formula & symmetry & case & functional & remark & principal ¹⁸³W hyperfine value (smallest in size) [MHz] & principal ¹⁸³W hyperfine value (middle in size) [MHz] & principal ¹⁸³W hyperfine value (largest in size) [MHz] \\
\hline
zinc-blende GaAs & F-43m & interstitial W, charge +1, spin 1/2, about C3v symmetry, nucleus: W with 4 Ga at 2.57 to 2.74 Å and 6 As at 2.78 to 2.89 Å, part of the defect and with the most spin & HSE06 & transition-metal guests' couplings missed their lab check; much of the isotropic part may be the PAW potential's error; the PAW potential made test molecules' isotropic parts too large; the orbital term is left out, and may be large; the isotropic part lacks core polarization; in a test radical the isotropic part was over 25% off the all-electron value & -32.8 & -83.1 & -83.1 \\
HfZrO4 & #7 & Al(Zr)–W(Hf) complex, polar orthorhombic phase, Hf and Zr in alternate (001) planes, charge -1, spin 1, about C1 symmetry, nucleus: W with 7 O at 2.02 to 2.27 Å, part of the defect and with the most spin & HSE06 & transition-metal guests' couplings missed their lab check; much of the isotropic part may be the PAW potential's error; the PAW potential made test molecules' isotropic parts too large; the orbital term is left out, and may be large; the isotropic part lacks core polarization; in a test radical the isotropic part was over 25% off the all-electron value & -165 & -189 & -194 \\
m-HfO2 & - & Sr(Hf)–W(Hf) complex, charge +1, spin 1/2, about C1 symmetry, nucleus: W with 7 O at 1.80 to 2.24 Å, part of the defect, 3.87 Å from the atom with the most spin & HSE06 & transition-metal guests' couplings missed their lab check; this charge is never the stable one; the PAW potential made test molecules' isotropic parts too large; the isotropic part lacks core polarization; in a test radical the isotropic part was over 25% off the all-electron value & 0.02 & -0.08 & -0.13 \\